Crystal & Space group & Case & Theory & Result \\
\hline
AgGaSn$_{2}$ & P4/mmm & Ge-on-Sn substitution (Ge$_\text{Sn}$), 12.5% Ge substitution & r2SCAN & lattice constant a 3.285 Å; lattice constant c 8.082 Å; mean distance from the doped site to its 12 nearest neighbours 3.017 Å; change in volume per atom -2.583 % \\
Ag4TeO4S & P213 & Au substituting for Ag (6-fold site), 1 in 16 & r2SCAN & lattice constant a 8.744 Å; mean distance from the doped site to its nearest neighbour 2.655 Å; change in volume per atom 0.122 % \\
GeSi$_{3}$VW & P4mm & As-on-Ge substitution (As$_\text{Ge}$), substituted fraction x = 1/4 & r2SCAN & lattice constant a 3.202 Å; lattice constant c 7.861 Å; mean distance from the doped site to its 10 nearest neighbours 2.667 Å; change in volume per atom 0.039 % \\
CoSnY & Pnma & - & r2SCAN & lattice constant a 7.308 Å; lattice constant b 4.532 Å; lattice constant c 7.277 Å \\
Fe3Co2Ni & P4mm & - & PBEsol & lattice constant a 2.447 Å; lattice constant c 10.77 Å; density 8.861 g/cm³; mean distance to the nearest neighbour 2.446 Å; shortest distance between two atoms 2.443 Å \\
In$_{3}$S$_{4}$ & P-1 & - & r2SCAN & lattice constant a 3.835 Å; lattice constant b 6.549 Å; lattice constant c 7.272 Å \\
AgCNS & Pnnm & Cd-on-Ag substitution (Cd$_\text{Ag}$), substituted fraction x = 1/8 & HSE06 & lattice constant a 7.284 Å; lattice constant b 11.51 Å; lattice constant c 4.327 Å; mean distance from the doped site to its nearest neighbour 2.396 Å; change in volume per atom 2.956 % \\
B$_{4}$Ba$_{5}$F$_{2}$O$_{10}$ & C2/c & Be-on-B substitution (Be$_\text{B}$) (site 2 of 2), substituted fraction x = 1/8 & HSE06 & lattice constant a 20.83 Å; lattice constant b 7.100 Å; lattice constant c 8.671 Å; change in volume per atom 0.432 % \\
Ba$_{3}$Pd$_{2}$Zn$_{4}$ & C2/m & Ni-on-Zn substitution (Ni$_\text{Zn}$) (next to 1 Pd and 2 Zn), substituted fraction x = 1/12 & r2SCAN & lattice constant a 12.12 Å; lattice constant b 4.454 Å; lattice constant c 9.068 Å; mean distance from the doped site to its 3 nearest neighbours 2.473 Å; change in volume per atom -1.375 % \\
NbNi$_{2}$Rh & Pmmn & - & r2SCAN & lattice constant a 4.244 Å; lattice constant b 5.261 Å; lattice constant c 4.618 Å; density 10.09 g/cm³; mean distance to the nearest neighbour 2.585 Å; shortest distance between two atoms 2.570 Å \\
Nb2AsP & C2 & Sb substituting for P (site 2 of 2), 1 in 9 & r2SCAN & lattice constant a 4.845 Å; lattice constant b 11.64 Å; lattice constant c 7.657 Å; mean distance from the doped site to its 6 nearest neighbours 2.704 Å; change in volume per atom 1.700 % \\
Cu$_{2}$FeO$_{9}$Sr$_{3}$ & P-3 & - & r2SCAN & lattice constant a 5.409 Å; lattice constant c 6.632 Å \\
In4Ga4P3As5 & P3m1 & Be substituting for Ga (site 3 of 4), 1 in 12 & r2SCAN & lattice constant a 4.066 Å; lattice constant c 27.13 Å; mean distance from the doped site to its 4 nearest neighbours 2.319 Å; change in volume per atom -1.258 % \\
cobalt(II) selenide (CoSe) & R3m & P-on-Se substitution (P$_\text{Se}$), substituted fraction x = 1/15 & r2SCAN & lattice constant a 9.856 Å; lattice constant c 3.229 Å; mean distance from the doped site to its 5 nearest neighbours 2.228 Å; change in volume per atom -0.977 % \\
monoclinic indium germanate & - & Co-on-In substitution (Co$_\text{In}$), substituted fraction x = 1/6 & PBEsol & lattice constant a 6.607 Å; lattice constant b 8.757 Å; lattice constant c 4.925 Å \\
BaSr2Cu & R3m & La substituting for Sr (site 2 of 2), 1 in 14 & r2SCAN & lattice constant a 4.452 Å; lattice constant c 32.53 Å; mean distance from the doped site to its 3 nearest neighbours 2.883 Å; change in volume per atom -0.924 % \\
AlAs$_{3}$In$_{3}$P & Pm & - & r2SCAN & lattice constant a 7.272 Å; lattice constant b 4.208 Å; lattice constant c 7.290 Å \\
Cl$_{5}$NbRb$_{2}$Se & I4mm & - & r2SCAN & lattice constant a 7.141 Å; lattice constant c 10.31 Å \\
CaCu$_{3}$Se$_{3}$ & R-3 & Pb-on-Ca substitution (Pb$_\text{Ca}$), substituted fraction x = 1/4 & r2SCAN & lattice constant a 6.918 Å; lattice constant c 20.85 Å; mean distance from the doped site to its 6 nearest neighbours 3.022 Å; change in volume per atom 1.635 % \\
Zr2Pd9Zn & P4/mmm & Ti substituting for Zr, 1 in 4 & r2SCAN & lattice constant a 3.969 Å; lattice constant c 11.68 Å; mean distance from the doped site to its 12 nearest neighbours 2.773 Å; change in volume per atom -1.303 % \\
Y2Au & Pnma & Pd substituting for Au, 1 in 8 & r2SCAN & lattice constant a 7.147 Å; lattice constant b 4.964 Å; lattice constant c 8.904 Å; mean distance from the doped site to its 7 nearest neighbours 2.991 Å; change in volume per atom -0.413 % \\
CuRuTa & I4mm & Pt-on-Ru substitution (Pt$_\text{Ru}$), substituted fraction x = 1/9 & r2SCAN & lattice constant a 3.243 Å; lattice constant c 8.297 Å; mean distance from the doped site to its 10 nearest neighbours 2.704 Å; change in volume per atom 0.504 % \\
S$_{3}$Se$_{5}$Sn$_{2}$Zr$_{2}$ & P3m1 & - & r2SCAN+rVV10 & lattice constant a 3.753 Å; lattice constant c 24.36 Å \\
S$_{7}$SeTaW$_{3}$ & Cm & Sb-on-S substitution (Sb$_\text{S}$) (site 2 of 7), substituted fraction x = 1/14 & r2SCAN+D3(BJ) & lattice constant a 25.60 Å; lattice constant b 3.239 Å; lattice constant c 5.613 Å; mean distance from the doped site to its 3 nearest neighbours 2.762 Å; change in volume per atom 1.963 % \\